Q: What does r²SCAN give for La2Au2SnGe [P3m1]?
A: The modulus of rigidity (G) is 37.0 GPa, the tensile modulus is 95.7 GPa, the lateral contraction ratio ν is 0.29, the theoretical density is 9.45 g cm⁻³, the bulk modulus B is 71.0 GPa and the A^U is 0.68.

Q: What does r²SCAN give for Ba4GaON3 [Pbca]?
A: The Bader volume averaged over Ba sites is 25.5 Å3, the Bader volume averaged over Ga sites is 13.5 Å3, the Bader volume averaged over O sites is 20.3 Å3 and the Bader volume averaged over N sites is 18.5 Å3.

Task: estimate the r²SCAN result for Bi6MgNb3O18 [P1].
Answer: heat of formation -2.0 eV/atom

Task: estimate the r²SCAN result for BaO6Rh2 [No. 162].
Answer: average net Bader charge per Ba atom 1.72 e, average net Bader charge per Rh atom 1.82 e and average net Bader charge per O atom -0.89 e